DFT results

| compound | symmetry | system | method | theoretical photodiode band gap [eV] |
|---|---|---|---|---|
| Ca2AlO3Br | P4/nmm | - | HSE06, with r²SCAN's spin-orbit correction | 5.68 |
| Na2ZnGeO4 | Pc | - | HSE06, with r²SCAN's spin-orbit correction | 4.53 |
| ordered Mg0.5Zn0.5S | Pna21 | wavelength: 580, thickness: 600, diameter: 10, bias: 0.5, gap: HSE06, bands: semilocal | HSE06, without spin-orbit coupling | 4.08 |
| LuGaO3 | P63cm | - | HSE06, with r²SCAN's spin-orbit correction | 4.38 |